DFT results

HSE06 predicts that La2Zn2AsSbO2 in P4mm (+2.4% biaxial strain in the (001) plane, other dimensions held) has a mean distance to the nearest neighbour of 2.531 Å, a shortest distance from Sb to its first shell of neighbours of 2.740 Å and a longest distance from Sb to its first shell of neighbours of 2.740 Å.
r2SCAN predicts that Ag3Al in Pmm2 (cell parameters taken from Ag3In) has a mean distance to the nearest neighbour of 2.875 Å and a mean distance from the Al site to its 12 nearest neighbours of 2.972 Å.